InGaZnO4 (amorphous), Ga atom (bonded to 4 O; 3.60 Å from the defect) at an O vacancy holding one H (charge -1; as H on metal; the missing O was bonded to 1 Ga and 3 Zn; nearest metals Zn at 1.8 Å, Zn at 1.9 Å, Zn at 2.0 Å, Ga at 3.0 Å and In at 3.3 Å) by LAK on r2SCAN geometries (remark: such values missed their lab check; a learned potential made the glass; it may ionize in a larger cell; metals trap two of the electrons, and in HSE06 such forms are almost never as stable as charge +1) => quadrupole coupling C_Q of ⁷¹Ga 18.6 MHz